formula & symmetry & case & functional & ΔHf [eV per atom] & lab value \\
\hline
W2Si & No. 70 & - & DFT (PBEsol) & -0.21 & - \\
In7OsAs8S32 & No. 5 & - & DFT (r2SCAN) & -0.26 & - \\
AgCd2InS4 & No. 31 & - & r²SCAN+rVV10 & -0.67 & - \\
Zr4Ni3As8 & P-4m2 & - & DFT (r2SCAN) & -0.84 & - \\
Al2HfO5 & No. 63 & - & DFT (r2SCAN) & -3.40 & - \\
Na2Pb3Br8 & No. 166 & - & r²SCAN+rVV10 & -1.23 & - \\
yttrium lithium fluoride & No. 88 & - & DFT (r2SCAN) & -4.06 & - \\
HfZr4N & No. 15 & - & DFT (r2SCAN) & -0.67 & - \\
Li2MgGeO4 & Pc & - & DFT (r2SCAN) & -2.36 & - \\
CeBi3Se6 & P21/m & - & r²SCAN+rVV10 & -0.84 & - \\
Hf12Sn3TcO32 & No. 5 & - & DFT (r2SCAN) & -3.27 & - \\
Cu3VSe2S2 & Cmm2 & - & DFT (r2SCAN) & -0.65 & - \\
Ti3N2 & No. 71 & - & DFT (r2SCAN) & -1.67 & - \\
Cu9Si2O8(NO3) & No. 1 & - & DFT (r2SCAN) & -0.99 & - \\
ScOs2 & No. 227 & - & r²SCAN+rVV10 & -0.32 & - \\
PdSc7W12O48 & No. 1 & - & DFT (r2SCAN) & -2.65 & - \\
BaCuAs2O7 & No. 14 & - & DFT (r2SCAN) & -1.73 & - \\
Na2UGeO6 & P21/m & - & r²SCAN+rVV10 & -2.50 & - \\
Cs12Pb11GaBr24Cl12 & No. 8 & - & HSEsol & -1.45 & - \\
ScInTe3 & No. 70 & - & DFT (r2SCAN) & -0.85 & - \\
Y8Si6BPO28 & No. 8 & spin-unpolarized & r²SCAN0 & -3.48 & - \\
ZnHf6N3 & P21/m & - & r²SCAN+rVV10 & -1.25 & - \\
Mn9Co4Ga11 & No. 12 & - & DFT (r2SCAN) & -0.14 & - \\
ScFe10Si2 & Immm & - & DFT (r2SCAN) & -0.19 & - \\
thallium bismuth selenide & No. 166 & - & r²SCANh & -0.51 & - \\
CuAuIn2Te2Se2 & C2 & - & r²SCAN+rVV10 & -0.34 & - \\
Li2Mn3Si3O10 & No. 15 & - & r²SCANh & -2.63 & - \\
LiCa7(O2)8 & No. 1 & - & r²SCAN0 & -1.94 & - \\
rock-salt TiC & Fm-3m & - & DFT (r2SCAN) & -0.98 & formation enthalpy = -185 kJ/mol (NaCl type, 298 K) \\
FeCrTeO6 & P-421m & - & r²SCAN+U & -1.71 & - \\
ReAs4 & P-1 & - & DFT (r2SCAN) & -0.05 & - \\
CrBr3 & R-3 & - & r²SCAN+rVV10 & -1.08 & formation enthalpy = -432.6 kJ/mol (298.15 K) \\